Calculated properties

| crystal | case | functional | remark | transition-state energy (relative to the separated reactants) [eV] | activation barrier (from the adsorbed state) [eV] | shift of the transition-state energy by the inhibitor (inhibited less uninhibited surface, each at its best site) [eV] |
|---|---|---|---|---|---|---|
| SiOCH, modeled as methylated amorphous SiO2 with 2.8 Si-CH3 and 1.4 OH per nm² | reaction O-H* + Ru(chd)(CO)3 → O-Ru(CO)3(chd·H)* (Ru(chd)(CO)3 = tricarbonyl(1,3-cyclohexadiene)ruthenium) at a full inhibitor layer of butylphosphonic acid (bound by BuPO3H2 + OH* → PC4H10O3* + H2O; 0.7 per nm²), 1.45 nm² surface unit cell | rev-vdW-DF2//r²SCAN+rVV10 | not checked against measurements; a higher saddle may lie on the way; an unconfirmed saddle; one patch of a glass that a learned potential made; the slab may have a lower form | 2.43 | 3.03 | 1.77 |